Simulation summary

| Compound | Case | Theory | Remark | C_Q(⁷¹Ga) [MHz] | Quadrupolar asymmetry parameter ηQ |
|---|---|---|---|---|---|
| amorphous InGaZnO4 quenched at 270 K/ps | Ga atom (bonded to 4 O at 1.79 to 1.89 Å) (the lower in coupling of 2 such), pristine structure from quench run 2 | r2SCAN meta-GGA | such values missed their lab check; a learned potential made the glass | 15.9 | 0.84 |